{"compound": "Al₀.₅B₀.₅O₀.₉₁N₀.₃₉ on gallium nitride", "method": "r2SCAN", "remark": "a learned potential made the glass", "density ρ of the insulating film [g/cc]": 2.32, "optical permittivity of the dielectric": 2.66}
{"compound": "lithium antimonide (110)/sodium iodide (100) heterojunction, fit 2", "method": "r2SCAN+rVV10 with HSE06 band edges", "VBO (Li₃Sb relative to NaI) [eV]": 3.05, "CBO (Li₃Sb relative to NaI) [eV]": -0.389}
{"compound": "bilayer VS2", "method": "r2SCAN+rVV10", "remark": "this method failed a lab check: work of separation", "ideal work of separation [J/m2]": 0.323}
{"compound": "Hf₆BSb₂", "space_group": "P6̄2m, No. 189", "method": "r2SCAN", "−ΔE for reaction with Mg(s) [eV per Mg atom]": 0.00, "first-step mass gain due to Mg uptake [%]": 0.0}
{"compound": "platinum(II) sulfide (112)/Zn₂PN₃(100) heterojunction", "method": "r2SCAN+rVV10 with HSE06 band edges", "VBO (PtS relative to Zn₂PN₃) [eV]": 0.737, "CBO (PtS relative to Zn₂PN₃) [eV]": -1.91}
{"compound": "hexagonal gallium nitride (101̄0) covered by platinum silicide (100)", "method": "r2SCAN+rVV10", "remark": "this method failed a lab check: work of separation", "work of separation W_sep [J/m2]": 2.23}
{"compound": "magnesium aluminate (100)/barium stannate (100) heterojunction", "method": "r2SCAN+rVV10 with HSE06 band edges", "VBO (MgAl₂O₄ relative to BaSnO₃) [eV]": 0.127, "CBO (MgAl₂O₄ relative to BaSnO₃) [eV]": 4.81}
{"compound": "Mn₅B₆", "space_group": "Cmmm, No. 65", "system": "(101) slab", "method": "r2SCAN", "surface energy per unit area [J/m2]": 2.40}
{"compound": "magnesium chloride (0001)/indium monoselenide (0001) (P6₃/mmc) heterojunction, fit 2", "method": "r2SCAN+rVV10 with HSE06 band edges", "VBO (MgCl₂ relative to InSe) [eV]": -3.28, "CBO (MgCl₂ relative to InSe) [eV]": 2.60}
{"compound": "lithium oxide (111)/barium orthovanadate (0001) heterojunction", "method": "r2SCAN+rVV10 with HSE06 band edges", "VBO (Li₂O relative to Ba₃V₂O₈) [eV]": 1.72, "CBO (Li₂O relative to Ba₃V₂O₈) [eV]": 3.04}
{"compound": "V3Cr", "space_group": "R-3m", "method": "r2SCAN", "calculated band gap [eV]": 0.00}
{"compound": "La(111) on YOF(0001) (rhombohedral oxyfluoride structure)", "method": "r2SCAN+rVV10 with HSE06 band edges", "Schottky barrier Φn [eV]": 1.61}
{"compound": "Hg₀.₁₈₇₅Zn₀.₈₁₂₅S₀.₁₂₅Te₀.₈₇₅–magnesium sulfide heterointerface, pseudomorphic on Zn₀.₅₇₅Cd₀.₄₂₅Se(110)", "method": "HSE06+SOC", "CBO (MgS relative to Hg₀.₁₈₇₅Zn₀.₈₁₂₅S₀.₁₂₅Te₀.₈₇₅) [eV]": 0.232, "VBO (Hg₀.₁₈₇₅Zn₀.₈₁₂₅S₀.₁₂₅Te₀.₈₇₅ relative to MgS) [eV]": 2.46, "calculated bandgap of Hg₀.₁₈₇₅Zn₀.₈₁₂₅S₀.₁₂₅Te₀.₈₇₅ [eV]": 1.36, "calculated bandgap of MgS [eV]": 4.05}
{"compound": "indium(I) iodide (010) covered by aluminum arsenide (110)", "method": "r2SCAN+rVV10", "work of separation W_sep [J/m2]": 0.487, "shortest interatomic distance across the interface [Å]": 2.66, "interfacial dipole [eV]": 0.835}
{"compound": "In3Zr4SnTe4", "space_group": "Pmmm", "method": "r2SCAN", "incompressibility [GPa]": 87}
{"compound": "AlPtHo", "space_group": "Pnma, No. 62", "method": "r2SCAN", "average volume per atom [Å³ per atom]": 19.3}